* Pt4NiPd3Ge4 [I-42m]: PBEsol (remark: doubtful: the cell and its end members may not have kept one structure) energy of mixing from PtNiGe and PtPdGe in the P4/nmm structure 9.796 meV/atom